DFT results

formula	symmetry	case	functional	remark	result
MgAg₂SnS₄	#121	-	vdW-DF3-opt1	-	V/N 23.5 Å³ per atom
Ti₅WIn₂	#139	-	DFT-HSE06	-	density of states within about 0.2 eV of the Fermi energy 0.715 states/eV per atom
AlAsO₄	#4	-	SCAN	-	theoretical band gap 4.94 eV
Cu₄InSn	#216	-	PET-MAD-S 1.6 (machine-learned potential)	-	lowest q = 0 optical phonon frequency ν_opt (minus sign if imaginary) 45.35 cm^-1
LaBiO4	C2/c	-	DFT-HSE06	-	theoretical band gap 2.45 eV
Ta₂Au	#69	on the lattice of Ta2Pd	PET-OMat-S (machine-learned potential)	-	lowest q = 0 optical phonon frequency ν_opt (minus sign if imaginary) 63.32 cm^-1
Nb₂GaC	#160	-	WC	-	ΔH_f -0.61 eV/atom
Ti2Ni2Ga	Cmmm	-	DFT-PBEsol	without LO-TO splitting	ω_max(Γ) 282 cm^-1
AlBN₂	#26	-	DFT-r2SCAN	-	lowest q = 0 optical phonon frequency ν_opt (minus sign if imaginary) 264.4 cm^-1; direction-averaged lattice contribution to the thermal conductivity at 300 K 59.72 W/(m K); average lattice thermal conductivity of the isotopically pure crystal at 300 K 60.72 W/(m K)
RbNaAuAs	Ama2	-	DFT-PBEsol	-	theoretical band gap 0.92 eV
Hg₃Sb₂AsP₃	#8	-	rVV10	-	average distance from Sb to its 3 nearest neighbors 2.619 angstrom
Ti₄MoAl	#123	on the lattice of V4MoAl	DFT-PBEsol	-	density of states within about 0.2 eV of the Fermi energy 1.127 states/eV per atom; intraband plasma frequency ω_p (isotropic average) 5.039 eV; free-carrier plasma energy in the ab plane 6.029 eV; direction-averaged ρλ 7.091 10⁻¹⁶ Ω m²; (ρλ)_ab 5.031 10⁻¹⁶ Ω m²; ρ_0 × λ (∥ c) 39.08 10⁻¹⁶ Ω m²